Calculated properties

| Compound | Space group | Case | Method | Remark | Result |
|---|---|---|---|---|---|
| trigonal C4SiTaV2 | P3m1, trigonal | - | DFT (PBEsol) | - | lowest zone-center optical phonon frequency (negative if imaginary) 73.87 1/cm |
| triclinic Cu2S3SeSiSr | P1, triclinic | +1.6% biaxial strain parallel to (001), zero out-of-plane strain | DFT (r2SCAN) | - | lowest zone-center optical phonon frequency (negative if imaginary) 49.82 1/cm; average ε∞ 5.866; static refractive index n(0) averaged over directions 2.422 |
| cubic CoLa3Sn | Pm-3m, cubic | +1.6% biaxial strain parallel to (111), zero out-of-plane strain | SevenNet-l3i5 (machine-learned potential) | - | lowest zone-center optical phonon frequency (negative if imaginary) 37.87 1/cm |
| rhombohedral ordered Cd0.75Hg0.25S | R3m, rhombohedral | - | Stillinger-Weber (force field) | - | lowest zone-center optical phonon frequency (negative if imaginary) 51.30 1/cm |
| monoclinic O4TeZn | P2/c, monoclinic | biaxially strained by +3.6% in the (010) plane | MACE-MPA-0 (machine-learned potential) | - | lowest zone-center optical phonon frequency (negative if imaginary) 86.42 1/cm |
| orthorhombic Al2Au2GaNiTi3 | Amm2, orthorhombic | - | DFT (PBEsol) | - | lowest zone-center optical phonon frequency (negative if imaginary) 73.62 1/cm |
| tetragonal Al2V2Zr | P4/mbm, tetragonal | - | DFT (PBEsol) | - | lowest zone-center optical phonon frequency (negative if imaginary) 72.18 1/cm; e-ph resistivity at 300 K (I ∥ ab) 110.7 μΩ cm; phonon-limited electrical resistivity ρc at 300 K 19.23 μΩ cm; EPC constant λ 0.593; electron MFP at 300 K 2.555 nm |
| tetragonal Bi3BrO4 | P4/mmm, tetragonal | - | PBEsol+D3 | - | lowest zone-center optical phonon frequency (negative if imaginary) 53.63 1/cm |
| trigonal AsIn4N2P | P3m1, trigonal | - | DFT (r2SCAN) | - | lowest zone-center optical phonon frequency (negative if imaginary) 35.03 1/cm |
| Li2CsCl3 | Immm | on the lattice of Li2TlCl3 | BEEF-vdW | doubtful: the result may have an error that comes from the set-up or the analysis | lowest zone-center optical phonon frequency (negative if imaginary) -349.6 1/cm |
| Sc2Se3 | Pnma | - | rVV10 | - | lowest zone-center optical phonon frequency (negative if imaginary) 55.70 1/cm |
| trigonal As6Ga5In | P31m, trigonal | ε_[11-20] = -1.5%, uniaxial | GFN1-xTB (tight binding) | - | lowest zone-center optical phonon frequency (negative if imaginary) 39.52 1/cm |
| Cs2SrCaCl6 | Fm-3m | - | DFT (PBEsol) | - | lowest zone-center optical phonon frequency (negative if imaginary) -41.15 1/cm; average ε∞ 2.739; static refractive index n(0) averaged over directions 1.655; birefringence Δn (ne − no) 0.000 |
| Ge4SSe3 | R-3m | - | DFT (r2SCAN) | - | lowest zone-center optical phonon frequency (negative if imaginary) -124.4 1/cm |
| monoclinic NbS4W2 | C2/m, monoclinic | - | DFT (r2SCAN) | - | lowest zone-center optical phonon frequency (negative if imaginary) 136.3 1/cm |
| rhombohedral GeLa2Rh3 | R-3m, rhombohedral | biaxially strained by -3% in the (0001) plane | hybrid DFT (HSE06) | - | lowest zone-center optical phonon frequency (negative if imaginary) 73.10 1/cm |